Calculated properties

| formula | symmetry | case | functional | total magnetic moment per atom [μB per atom] | lab value |
|---|---|---|---|---|---|
| FeInK2F6 | Fm-3m | - | r2SCAN | 0.00 | - |
| Cr2MoO9 | Cmmm | - | PBE | 0.03 | - |
| layered perovskite rubidium tetrafluoromanganate(II) | - | +1.5% (001) biaxial strain | PBEsol | 0.00 | - |
| FeCo | R-3m | CuPt-type input structure | r2SCAN | 2.28 | FeCo (Pm-3m): saturation moment per atom 2.5 μB (0 K) |